DFT results

Crystal, System, Functional, Remark, ⁷¹Ga quadrupolar coupling constant C_Q [MHz]
amorphous form of InGaZnO4, "Ga atom (bonded to 4 O; 3.05 Å from the defect) at an O vacancy holding one H (charge -1; as H on metal; the missing O was bonded to 3 In and 1 Ga; nearest metals Ga at 2.0 Å, Ga at 2.2 Å, In at 2.3 Å, In at 2.3 Å and In at 2.9 Å)", LAK on r2SCAN geometries, "such values missed their lab check; a learned potential made the glass; metals trap two of the electrons, and in HSE06 such forms are almost never as stable as charge +1; includes a lasting rearrangement of the glass; the sign means little, as η is near 1", -11.6
amorphous form of Ga2O3, "Ga atom (bonded to 5 O at 1.87 to 1.98 Å) (the lower in coupling of 2 such), sample 4, generated by quenching, no defect introduced", r2SCAN with semicore states, "such values missed their lab check; a learned potential made the glass; the sign means little, as η is near 1", -11.2